Computed values

Calculations on a vacant In site with hydrogen introduced, located close to where amorphous Al₂O₃ meets the (001) face of bixbyite In₂O₃ (distance to interface 1: 3.7 Å, bixbyite In₂O₃ side) with HISS (remark: one site in one model; the same calculation in HSE06 missed its lab check) yield a transition level above valence band of bixbyite In2O3 (+2/+1) of 1.16 eV, a transition level above valence band of bixbyite In2O3 (+1/-1) of 1.92 eV and a transition level above valence band of bixbyite In2O3 (+1/-2) of 1.92 eV.